Computed values

compound, symmetry, method, atomic volume [Å³ per atom]
Tl2PtCl4Br2, I4/mmm, DFT-HSE06, 29.3
Ti4CuBi2, I4/mcm, DFT-PBEsol, 18.9
Ag3AuHg2O8, P-1, DFT-PBEsol, 12.8
La-Y-Sc-Pt compound LaY3Sc4Pt8, "I4/mmm, #139", DFT-PBEsol, 19.3
Ba2GeBi2, "C2/m, #12", PET-OMat-S+D3(BJ) (machine-learned potential), 36.5
Sc3RuGa2Al2Zn, "Amm2, #38", PET-MAD-S 1.6 (machine-learned potential), 17.3
hafnium iridium antimonide (HfIrSb), "P-42m, #111", vdW-DF3-opt2, 21.4
Au-Zn-Cu compound Au3Zn2Cu6, "C2/m, #12", DFT-HSE06, 14.0